DFT results

Calculations on W substituting for Nb in Ta2NbC3 [P-3m1] (1 in 4) with r²SCAN yield a near-Fermi-level density of states (DOS, window half-width ≈ 0.4 eV) of 0.307 states/eV per atom.
With GGA-PBEsol, we obtain for Hf2CSi [No. 31] a near-Fermi-level density of states (DOS, window half-width ≈ 0.4 eV) of 0.453 states/eV per atom.
Calculations on boron substituting for carbon (next to 2 Ta and 4 W) in TaW3C4 [No. 25] (1 out of 16) with r2SCAN+rVV10 yield a near-Fermi-level density of states (DOS, window half-width ≈ 0.4 eV) of 0.369 states/eV per atom.
With GGA-PBE, we obtain for RuNi7Si4 [No. 12] a near-Fermi-level density of states (DOS, window half-width ≈ 0.4 eV) of 0.463 states/eV per atom.
Calculations on a neutral vacant selenium site in SnWS2TeSe [No. 156] (supercell of 24 atoms) with r²SCAN yield a near-Fermi-level density of states (DOS, window half-width ≈ 0.4 eV) of 0.248 states/eV per atom.
Calculations on a neutral La interstitial in MgLa6In [Cm] (24-atom cell) with GGA-PBE yield a near-Fermi-level density of states (DOS, window half-width ≈ 0.4 eV) of 1.327 states/eV per atom.
With GGA-PBE, we obtain for Ti4Mo2AlSn [R-3m] a near-Fermi-level density of states (DOS, window half-width ≈ 0.4 eV) of 0.639 states/eV per atom.
With rSCAN, we obtain for bismuth substituting for antimony in BaPtSb [No. 187] (1 out of 8) (remark: doubtful) a near-Fermi-level density of states (DOS, window half-width ≈ 0.4 eV) of 0.517 states/eV per atom.
With GGA-PBEsol, we obtain for Bi7Sb [No. 6] (middle pair) (remark: doubtful) a near-Fermi-level density of states (DOS, window half-width ≈ 0.4 eV) of 0.217 states/eV per atom.
Calculations on Ag7Cu6Al [Pm] with LDA yield a near-Fermi-level density of states (DOS, window half-width ≈ 0.4 eV) of 0.285 states/eV per atom.
Calculations on TaSnSe4 [P-3m1] with r2SCAN+rVV10 yield a near-Fermi-level density of states (DOS, window half-width ≈ 0.4 eV) of 0.307 states/eV per atom.
With r2SCAN+SOC, we obtain for molybdenum substituting for tantalum in Ta4BC [No. 124] (1 out of 16) (remark: doubtful: the cells may differ in a second way, such as a distortion that only some of them made, so their differences needn't come from the stated change) a near-Fermi-level density of states (DOS, window half-width ≈ 0.4 eV) of 0.410 states/eV per atom.